DFT results

Task: estimate the r2SCAN+U result for NiScAlO4 (space group Imma, #74).
Answer: electrons per atom (filled shells, O 2p) 5.1 and band centre from the valence band top (filled shells, O 2p) -3.06 eV

Task: estimate the r2SCAN meta-GGA result for YMgRh4In2 (space group P4/mmm, #123).
Answer: electrons per atom (filled shells, In 5p) 2.2 and band centre from the Fermi level (filled shells, In 5p) -3.14 eV